DFT results

Calculations on Rb2LaF6 (rubidium lanthanum fluoride) in P-62m with r²SCAN yield a volume-specific absorption cross-section σ_abs/V of a small sphere in H₂O (400–700 nm) of 0.38 μm²/μm³ and a volume-specific absorption cross-section σ_abs/V of a small sphere in H₂O (700–1350 nm) of 2.7 μm²/μm³. Calculations on Ti2MnIr2CuAl2 in P-4m2 with r²SCAN yield a shear modulus G of 109 GPa, an E of 280 GPa, a Poisson ratio (ν) of 0.28, a mass per unit volume of 9.98 g/cm^3, a B of 211 GPa and an elastic anisotropy (universal index) of 0.25. Calculations on Cs2NbCl5F in I4mm with r2SCAN+rVV10 yield a hole effective mass in the ab plane of 37 mₑ and a hole effective mass along [001] of 30 mₑ. With r2SCAN+rVV10, we obtain for Cs10Po4Se in I4/m an E_form of -1.14 eV atom⁻¹. With r²SCAN, we obtain for LaIn7 in Fm-3m a bulk modulus B_0 of 46 GPa. With r²SCAN, we obtain for La4Pt3 intermetallic in R-3c an E_form of -1.13 eV atom⁻¹. Calculations on BaAu4In2Al in R-3m with r²SCAN yield a barium 5d density of states at the Fermi energy per eV per barium atom of 0.51, a gold 5d density of states at the Fermi energy per eV per gold atom of 0.067, an indium 5s density of states at the Fermi energy per eV per indium atom of 0.097, an indium 5p density of states at the Fermi energy per eV per indium atom of 0.34 and an aluminum 3p density of states at the Fermi energy per eV per aluminum atom of 0.29. Calculations on C26H36NiO4P2 in P-1 with r2SCAN+rVV10 yield an average Ni Bader charge of 1.14 e, an average H Bader charge of 0.04 e, an average C Bader charge of -0.05 e, an average P Bader charge of 1.80 e and an average O Bader charge of -1.22 e.